Simulation summary

CO2 adspecies on the Si termination of tetragonal WSi2(112)
functional: RPBE//rev-vdW-DF2
remark: the same calculation in rev-vdW-DF2 missed its lab check
E_ads (negative if bound): -0.25 eV
reaction energy to form it from the gases H2O, CH4 and H2: 1.77 eV

the gas-phase dissociative electron attachment e⁻ + Ru(dmbd)(CO)2 → Ru(dmbd)(CO)⁻ + CO, dmbd: 2,3-dimethylbutadiene
functional: ωB97M-V//ωB97X-D3(BJ)
remark: not checked against measurements
0 K thermochemical threshold energy: 1.05 eV

hydroxylated monoclinic HfO2(-111) with 2.3×10¹⁴ cm⁻² terminal and 2.3×10¹⁴ cm⁻² bridging OH groups, reaction O-H* + MoF6 → O-MoF5* + HF (first ligand exchange), 1.31 nm² cell
functional: RPBE//r2SCAN+rVV10
remark: not checked against measurements
overall reaction energy at the best site found, separated reactants to separated products: -0.67 eV

cubic PtAl (P2_13), unsupported (100) film with a thickness of 1.46 nm, made, 12 atomic layers, both faces Al/Pt-terminated and cut 0.92 Å above the next Al/Pt layer, 300 K, current along the more conductive in-plane <100> axis
functional: PBEsol + non-self-consistent spin-orbit coupling on rescaled r2SCAN geometries
remark: not checked against measurements
ballistic conductance normalised to width: 4.82 G₀/nm
ballistic electrical conductance divided by cross-section area: 0.256 ×10¹⁵ S/m²
ballistic G/A as a fraction of the bulk value: 1.29
bulk-normalized conductivity (CRTA, same τ as bulk): 1.19